crystal  theory  remark  result
GaPSb (25% Sb)–AlGaAs (93.75% Al) heterointerface, coherently strained to (001)-oriented AlAs$_{0.625}$P$_{0.375}$  HSE06 + spin-orbit coupling  -  electron barrier from the first layer into the second -0.277 eV; hole barrier from the first layer into the second 0.576 eV; computed first layer's gap 1.57 eV; computed second layer's gap 1.87 eV
InPSb (87.5% Sb)–InSb heterointerface, coherently strained to (001)-oriented InSb  HSE06 + spin-orbit coupling  a layer has next to no gap  electron barrier from the first layer into the second 0.124 eV; hole barrier from the first layer into the second -0.00756 eV; computed first layer's gap -0.0393 eV; computed second layer's gap 0.0771 eV
CdS0.1875Se0.8125/In0.8125Ga0.1875P0.75Sb0.25 on GaSb(110)  HSE06 + spin-orbit coupling  this method failed a lab check: barrier for electrons  electron barrier from the first layer into the second -0.00605 eV
In0.1875Al0.5625Ga0.25N/Al0.1875Ga0.8125N on GaN(10−10)  HSE06 + spin-orbit coupling  -  electron barrier from the first layer into the second 0.109 eV; computed first layer's gap 3.48 eV; computed second layer's gap 3.50 eV